r2SCAN with spin–orbit coupling gives Fe14CoAl (space group Cmmm) an orbital moment μL of Al for spins parallel to the c axis of -0.002 μB and a local orbital moment on Al for spin quantisation along the a axis of -0.002 μB.